Computed values

compound & case & method & remark & result \\
\hline
a-InGaZnO$_{4}$ model prepared by cooling at 270 K/ps & In atom (bonded to 6 O; 2.61 Å from the defect) at interstitial H (charge +1; as a hydroxyl; nearest metals Zn at 2.5 Å, Ga at 2.6 Å, In at 2.6 Å, Zn at 2.9 Å and In at 3.1 Å) & HSE06 on r2SCAN geometries & such values missed their lab check, which had only other elements; a learned potential made the glass & ¹¹⁵In quadrupolar coupling constant C_Q -160 MHz \\
amorphous In-Ga-Zn oxide (In:Ga:Zn = 10:1:1) & In atom (bonded to 6 O; 3.42 Å from the defect) at an O vacancy holding one H (charge +1; as H on metal; the missing O was bonded to 4 In; nearest metals In at 2.2 Å, In at 2.2 Å, In at 2.3 Å, In at 2.3 Å and In at 3.4 Å) & LAK on r2SCAN geometries & such values missed their lab check, which had only other elements; a learned potential made the glass & ¹¹⁵In quadrupolar coupling constant C_Q 132 MHz \\
amorphous In-Ga-Zn oxide (In:Ga:Zn = 2:1:1) & In atom (bonded to 5 O at 2.07 to 2.40 Å), defect-free, quenched sample 1 & r2SCAN & such values missed their lab check, which had only other elements; a learned potential made the glass & ¹¹⁵In quadrupolar coupling constant C_Q 172 MHz; asymmetry η$_{Q}$ of the quadrupole coupling tensor 0.82 \\
amorphous In-Ga-Zn oxide (In:Ga:Zn = 3:1:2) & In atom (bonded to 5 O at 2.04 to 2.45 Å), defect-free, quenched sample 6 & HSE06 on r2SCAN geometries & such values missed their lab check, which had only other elements; a learned potential made the glass & ¹¹⁵In quadrupolar coupling constant C_Q -300 MHz \\
amorphous mixed oxide of indium, gallium and zinc in the atomic proportions 1:3:6 & In atom (bonded to 4 O; to 5 O without the defect; 2.84 Å from the defect) at an O vacancy holding one H (charge +1; as H on metal; the missing O was bonded to 1 In, 1 Ga and 2 Zn; nearest metals Ga at 1.9 Å, Zn at 2.0 Å, Zn at 2.4 Å, In at 2.8 Å and Zn at 3.6 Å) & HSE06 on r2SCAN geometries & such values missed their lab check, which had only other elements; a learned potential made the glass & ¹¹⁵In quadrupolar coupling constant C_Q 301 MHz \\
amorphous indium gallium oxide with an atomic In:Ga ratio of 1:1 & In atom (bonded to 5 O; 3.75 Å from the defect) at an O vacancy holding one H (charge +1; as H on metal; the missing O was bonded to 2 In and 1 Ga; nearest metals Ga at 1.7 Å, In at 2.1 Å, In at 2.8 Å, Ga at 3.1 Å and Ga at 3.2 Å) & LAK on r2SCAN geometries & such values missed their lab check, which had only other elements; a learned potential made the glass & ¹¹⁵In quadrupolar coupling constant C_Q -160 MHz \\
amorphous mixed oxide of indium, gallium and zinc in the atomic proportions 5:1:3 & In atom (bonded to 6 O; 2.52 Å from the defect) at interstitial H (charge +1; as a hydroxyl; nearest metals Zn at 2.2 Å, Ga at 2.4 Å, In at 2.5 Å, In at 2.8 Å and In at 2.9 Å) & HSE06 on r2SCAN geometries & such values missed their lab check, which had only other elements; a learned potential made the glass & ¹¹⁵In quadrupolar coupling constant C_Q -147 MHz \\
amorphous In-Ga oxide (In:Ga = 3:1) & In atom (bonded to 6 O at 2.11 to 2.54 Å), defect-free, quenched sample 4 & r2SCAN & such values missed their lab check, which had only other elements; a learned potential made the glass & ¹¹⁵In quadrupolar coupling constant C_Q -229 MHz; asymmetry η$_{Q}$ of the quadrupole coupling tensor 0.73 \\
amorphous mixed oxide of indium, gallium and zinc in the atomic proportions 4:2:3 & In atom (bonded to 6 O at 2.05 to 2.26 Å), defect-free, quenched sample 2 & HSE06 on r2SCAN geometries & such values missed their lab check, which had only other elements; a learned potential made the glass & ¹¹⁵In quadrupolar coupling constant C_Q -129 MHz \\
amorphous mixed oxide of indium, gallium and zinc in the atomic proportions 3:1:1 & In atom (bonded to 5 O; 3.93 Å from the defect) at an O vacancy (charge +2; the missing O was bonded to 3 In; nearest metals In at 2.2 Å, In at 2.2 Å, In at 2.7 Å, In at 3.4 Å and In at 3.6 Å) & r2SCAN & such values missed their lab check, which had only other elements; a learned potential made the glass; includes a lasting rearrangement of the glass & ¹¹⁵In quadrupolar coupling constant C_Q 284 MHz; asymmetry η$_{Q}$ of the quadrupole coupling tensor 0.55 \\
amorphous mixed oxide of indium, gallium and zinc in the atomic proportions 5:1:6 & In atom (bonded to 4 O and 1 H; to 5 O without the defect; 1.89 Å from the defect) at an O vacancy holding one H (charge +1; as H on metal; the missing O was bonded to 1 In, 1 Ga and 1 Zn; nearest metals Ga at 1.8 Å, In at 2.0 Å, Zn at 2.8 Å, In at 3.4 Å and Zn at 3.7 Å) & r2SCAN & such values missed their lab check, which had only other elements; a learned potential made the glass & ¹¹⁵In quadrupolar coupling constant C_Q -247 MHz; asymmetry η$_{Q}$ of the quadrupole coupling tensor 0.54 \\
amorphous mixed oxide of indium, gallium and zinc in the atomic proportions 4:1:1 & In atom (bonded to 5 O; 3.80 Å from the defect) at an O vacancy (charge +2; the missing O was bonded to 3 In and 1 Ga; nearest metals In at 2.2 Å, In at 2.3 Å, In at 2.4 Å, Ga at 2.4 Å and In at 3.1 Å) & HSE06 on r2SCAN geometries & such values missed their lab check, which had only other elements; a learned potential made the glass & ¹¹⁵In quadrupolar coupling constant C_Q -95 MHz \\
amorphous indium gallium oxide with an atomic In:Ga ratio of 2:1 & In atom (bonded to 5 O; 3.11 Å from the defect) at interstitial H (charge -1; as a hydroxyl; nearest metals Ga at 2.4 Å, In at 2.6 Å, In at 2.6 Å, Ga at 2.8 Å and In at 2.9 Å) & LAK on r2SCAN geometries & such values missed their lab check, which had only other elements; a learned potential made the glass; metals trap two of the electrons, and in HSE06 such forms are almost never as stable as charge +1 & ¹¹⁵In quadrupolar coupling constant C_Q 110 MHz \\
In$_{2}$O$_{3}$ in the amorphous phase & In atom (bonded to 5 O and 1 H; to 6 O without the defect; 1.92 Å from the defect) at an O vacancy holding one H (charge -1; as H on metal; the missing O was bonded to 3 In; nearest metals In at 1.8 Å, In at 1.9 Å, In at 2.2 Å, In at 3.5 Å and In at 3.5 Å) & HSE06 on r2SCAN geometries & such values missed their lab check, which had only other elements; a learned potential made the glass; it may ionize in a larger cell; metals trap two of the electrons, and in HSE06 such forms are almost never as stable as charge +1 & ¹¹⁵In quadrupolar coupling constant C_Q -149 MHz \\
amorphous indium zinc oxide with an atomic In:Zn ratio of 1:3 & In atom (bonded to 5 O; 3.13 Å from the defect) at interstitial H (charge +1; as a hydroxyl; nearest metals Zn at 2.4 Å, Zn at 2.5 Å, Zn at 2.6 Å, In at 2.7 Å and Zn at 2.8 Å) & r2SCAN & such values missed their lab check, which had only other elements; a learned potential made the glass; includes a lasting rearrangement of the glass & ¹¹⁵In quadrupolar coupling constant C_Q 97 MHz; asymmetry η$_{Q}$ of the quadrupole coupling tensor 0.46 \\
amorphous mixed oxide of indium, gallium and zinc in the atomic proportions 3:2:1 & In atom (with a share of the trapped electrons; neighbours O at 2.20, 2.21, 2.30, 2.31 and 2.33 Å; nearest metal In at 2.85 Å; 4.74 Å from the defect) at interstitial H (charge -1; as a hydroxyl; nearest metals Zn at 2.6 Å, Ga at 2.6 Å, In at 2.8 Å, Ga at 2.9 Å and Zn at 3.3 Å) & HSE06 on r2SCAN geometries & such values missed their lab check, which had only other elements; a learned potential made the glass; metals trap two of the electrons, and in HSE06 such forms are almost never as stable as charge +1; includes a lasting rearrangement of the glass & ¹¹⁵In quadrupolar coupling constant C_Q 220 MHz; asymmetry η$_{Q}$ of the quadrupole coupling tensor 0.56 \\
amorphous mixed oxide of indium, gallium and zinc in the atomic proportions 1:4:1 & In atom (bonded to 5 O at 2.02 to 2.24 Å), defect-free, quenched sample 1 & HSE06 on r2SCAN geometries & such values missed their lab check, which had only other elements; a learned potential made the glass & ¹¹⁵In quadrupolar coupling constant C_Q 154 MHz \\
amorphous indium gallium oxide with an atomic In:Ga ratio of 1:2 & In atom (bonded to 6 O at 2.05 to 2.24 Å), defect-free, quenched sample 2 & HSE06 on r2SCAN geometries & such values missed their lab check, which had only other elements; a learned potential made the glass; the sign means little, as η is near 1 & ¹¹⁵In quadrupolar coupling constant C_Q -189 MHz \\
amorphous mixed oxide of indium, gallium and zinc in the atomic proportions 2:2:1 & In atom (bonded to 6 O at 2.12 to 2.34 Å) (the higher in coupling of 2 such), defect-free, quenched sample 7 & r2SCAN & such values missed their lab check, which had only other elements; a learned potential made the glass & ¹¹⁵In quadrupolar coupling constant C_Q 163 MHz; asymmetry η$_{Q}$ of the quadrupole coupling tensor 0.29 \\
amorphous In-Zn oxide (In:Zn = 5:1) & In atom (bonded to 6 O; 3.01 Å from the defect) at an O vacancy holding two H (charge +2; as one H on metal and a hydroxyl; the missing O was bonded to 4 In and 1 Zn; nearest metals Zn at 2.0 Å, In at 2.3 Å, In at 2.6 Å, In at 2.7 Å and In at 2.8 Å) & HSE06 on r2SCAN geometries & such values missed their lab check, which had only other elements; a learned potential made the glass & ¹¹⁵In quadrupolar coupling constant C_Q 199 MHz \\
amorphous In-Ga-Zn oxide (In:Ga:Zn = 2:3:1) & In atom (bonded to 6 O at 2.07 to 2.48 Å), defect-free, quenched sample 2 & HSE06 on r2SCAN geometries & such values missed their lab check, which had only other elements; a learned potential made the glass; the sign means little, as η is near 1 & ¹¹⁵In quadrupolar coupling constant C_Q 236 MHz \\
amorphous indium zinc oxide with an atomic In:Zn ratio of 1:5 & In atom (bonded to 6 O at 2.12 to 2.27 Å), defect-free, quenched sample 2 & r2SCAN with semicore states & such values missed their lab check, which had only other elements; a learned potential made the glass & ¹¹⁵In quadrupolar coupling constant C_Q 90 MHz \\
amorphous mixed oxide of indium, gallium and zinc in the atomic proportions 2:1:2 & In atom (neighbours O at 2.03, 2.14, 2.15 and 2.63 Å; H at 1.75 Å; nearest metal In at 2.99 Å; 1.75 Å from the defect) at an O vacancy holding one H (charge +1; as H on metal; the missing O was bonded to 2 In and 2 Zn; nearest metals In at 2.1 Å, In at 2.3 Å, Zn at 2.5 Å, Zn at 3.1 Å and In at 3.7 Å) & r2SCAN & such values missed their lab check, which had only other elements; a learned potential made the glass & ¹¹⁵In quadrupolar coupling constant C_Q -430 MHz; asymmetry η$_{Q}$ of the quadrupole coupling tensor 0.18 \\